DFT results

Formula  System  Method  Remark  Result
Cu2O(100) with 5.6×10¹⁴ cm⁻² bridging OH (copper native oxide model)  reaction O-[C3H9Si]* + HfCl4 → O-HfCl3* + [C3H9Si]Cl at a full inhibitor layer of (dimethylamino)trimethylsilane (bound by SiMe3(NMe2) + H* → SiC3H9* + C2H7N; 2.8 per nm²), 1.43 nm² cell  optB88-vdW//r2SCAN+rVV10  not checked against measurements  ΔE_TS (vs. separated reactants) 1.79 eV; ΔE‡ (from the adsorbed state) 2.28 eV
amorphous InGaZnO4 of low density (5.24 g/cm³)  Zn atom (with a share of the trapped electrons; neighbours O at 1.95, 1.97 and 1.99 Å; nearest metal Ga at 2.44 Å; 1.52 Å from the defect) at an O vacancy (charge 0; the missing O was bonded to 2 Ga and 1 Zn; nearest metals Zn at 1.5 Å, Ga at 1.5 Å, Ga at 2.6 Å, In at 3.3 Å and In at 3.8 Å)  DFT (r2SCAN)  such values missed their lab check; a learned potential made the glass; includes a lasting rearrangement of the glass  C_Q(⁶⁷Zn) 6.6 MHz; EFG asymmetry parameter η 0.39